formula & symmetry & system & functional & remark & result & lab value \\
\hline
yttrium hexaboride (YB$_6$) & Pm-3m, cubic & +2% biaxial strain in the (110) plane, other dimensions held & hybrid DFT (HSE06) & - & density of states within about 0.2 eV of the Fermi energy 0.109 states/eV per atom & - \\
Co2 Ni13 & C2/m, monoclinic & - & DFT (PBEsol) & - & density of states within about 0.4 eV of the Fermi energy 1.349 states/eV per atom; spin polarization near the Fermi level -68.15 %; maximum spin magnetic moment on a single atom 1.791 μB & - \\
perovskite magnesium metagermanate & Pnma, orthorhombic & - & hybrid DFT (HSE06) & - & strong-absorption onset (α = 10 μm⁻¹) 5.697 eV; reflectance R at λ = 589 nm 8.898 %; refractive index at a wavelength of 589 nm 1.850; imaginary refractive index (589 nm) 0.000; refractive index at a wavelength of 193 nm 2.108; imaginary refractive index (193 nm) 0.262 & MgGeO3 (phase not stated): refractive index 1.741 (at 589 nm, least principal value) \\
Co4 Cu3 Ni1 & R-3m, rhombohedral & - & DFT (PBEsol) & - & density of states within about 0.2 eV of the Fermi energy 1.013 states/eV per atom; spin polarization near the Fermi level -70.57 %; maximum spin magnetic moment on a single atom 1.711 μB & - \\
Ta3HgN & Cmcm & - & DFT (r2SCAN) & - & density of states within about 0.2 eV of the Fermi energy 0.407 states/eV per atom & - \\
B2 N3 P1 Sb2 & R3m, rhombohedral & - & MS-B86bl & doubtful: the average over energy may be far from the value at the Fermi level itself, and can even change the other way & density of states within about 0.2 eV of the Fermi energy 0.256 states/eV per atom & - \\
Al8 Pb1 & I4/mmm, tetragonal & - & DFT (r2SCAN) & - & B$_0$ 73 GPa & - \\
YAl & Cmcm & - & BEEF-vdW & - & ΔE$_f$ -0.42 eV atom⁻¹ & - \\
Al6 Co3 Ir3 Ta4 & C2, monoclinic & - & MS-B86bl & doubtful: it includes the strain energy of another functional's geometry & ΔE$_f$ -0.36 eV atom⁻¹ & - \\
C1 Ir2 Ni4 Sn2 & P4/mmm, tetragonal & - & DFT (r2SCAN) & - & mass density 12.29 g/cc; nearest-neighbor distance averaged over all atoms 2.268 Å; unit cell dimension a 3.927 Å; cell length c 7.609 Å; ⟨d⟩ from the Sn site to its 12 NNs 2.749 Å & - \\
10H-zinc(II) sulfide & - & - & PBE0 & doubtful: the k-mesh, or the interpolation on it, may be too coarse & calculated band gap 4.06 eV & ZnS (sphalerite, F-43m): band gap 3.54 eV (298 K) \\
Bi4 S1 Sc5 & Immm, orthorhombic & - & PET-MAD-S 1.6 (machine-learned potential) & without LO-TO splitting & highest phonon wavenumber at q = 0 (without LO–TO splitting) 250 1/cm & - \\
Ge3 Si1 V4 Zr4 & Pm, monoclinic & - & BLYP & - & calculated band gap 0.00 eV & - \\
Ca1 K2 Se2 & P-3m1, trigonal & +1.6% biaxial strain in the (10-10) plane, other dimensions held & DFT (LDA) & doubtful & hole conductivity effective mass (directional harmonic mean) 2.168 m₀ & - \\
Cd1 Se4 Te2 Zn5 & P31m, trigonal & +1.6% biaxial strain in the (0001) plane & DFT (PBEsol) & - & CBM effective mass 0.08 m₀ & - \\
C5 Mo1 Si2 Ti2 & P3m1, trigonal & P3m1 order with 12% unlike pairs & HSE12 & - & calculated band gap 0.00 eV & - \\
As1 P1 Ta1 & P2/c, monoclinic & - & r2SCAN-L & - & volume per atom 17.2 Å^3/atom & - \\
Fe1 O6 Sc3 & Cmc2$_1$, orthorhombic & spins ferromagnetic & DFT (PBEsol) & - & calculated band gap 1.23 eV & - \\
Nb1 S5 Te3 W3 & P3m1, trigonal & - & rev-vdW-DF2 & - & volume per atom 20.8 Å^3/atom & - \\
Mo3 Ni1 Rh2 & P-6m2, hexagonal & - & hybrid DFT (HSE06) & without LO-TO splitting & highest phonon wavenumber at q = 0 (without LO–TO splitting) 247 1/cm & - \\
TiPt3S3Se5 & P3m1 & - & rVV10+SOC & - & density of states within about 0.4 eV of the Fermi energy 0.316 states/eV per atom & - \\
MnPdNiGa & I-4m2 & +1% biaxial strain in the (001) plane & PBEsol+DMFT & - & max. long-lived d moment (PM state) 3.625 μB; maximum equal-time d-shell moment 3.760 μB & - \\
Se1 Sn2 & P6$_3$/mmc, hexagonal & - & PET-MAD-S 1.6 (machine-learned potential) & - & elastic stiffness constant C$_{44}$ 11.82 GPa; Poisson's ratio (Voigt–Reuss–Hill average) 0.384; speed of sound (longitudinal, polycrystalline) 3.051 km s⁻¹; S-wave velocity of the polycrystalline material 1.324 km s⁻¹; elastic Debye temperature θ$_D$ 149.0 K & - \\
La3 O6 Y1 & R-3, rhombohedral & - & DFT (LDA) & - & calculated minimum direct band gap 3.653 eV & - \\